Computed values

r²SCAN predicts that the (010) surface of Na2Cu2ZrS4 (C2/m) (ending in Na2Cu2ZrS4 over Na2Cu2ZrS4, from the bulk band edges) has an electron affinity of 3.6 eV.

HSE06 gives the (100) surface of Sr₂CaMoO₆ (Pmmn) (terminated by 2 O, with Sr₂CaMoO₂ beneath, from the bulk band edges) an electron affinity of 3.4 eV.